Simulation summary

[PBEsol] triclinic Sb3As5O14 (P-1): computed band gap = 2.3 eV